- Na2Ti3O7-type lithium trititanate, point defect Nb_Ti (site 3 of 3), 1 in 12: HSE06 hybrid DFT theoretical widest band gap in the vicinity of the Fermi level 4.032 eV, theoretical HOMO-LUMO energy gap ΔEHL 0.000 eV
- Mg₂Cd₂ZnS₃Se₂ (#8): PET-OMAD-S (machine-learned potential) polycrystalline transverse sound velocity 2.092 km s⁻¹, Debye characteristic temperature from elastic data 243.2 K
- HfMoAs (#157), point defect Sn_As (9-fold site), 1 in 9: DFT (PBEsol) density of electronic states g(E) within roughly 0.4 eV on either side of the Fermi level 0.525 states/eV per atom
- AgPbSeF (P4/nmm), (101) surface, 11.2 Å film: HISS theoretical lowest direct band-gap energy E_dir 2.100 eV
- SiO2 (Ibam), V substituting for Si (site 2 of 2), 1 in 12: PBEsol+SOC cell spin magnetic moment 1 μ_B, largest single-site spin moment (m_max) 0.896 μ_B, largest orbital moment magnitude on any atom 0.033 μ_B
- Na10AsPO8Te2 (P-4m2): DFT (PBEsol) theoretical energy gap 2.5 eV
- Zr₅TiGa₂C₂ (#38): r²SCAN+D3(BJ)-ATM formation energy -0.8 eV per atom
- CsK₂CdF₅ (#71): SOGGA atomic volume 19 A^3/atom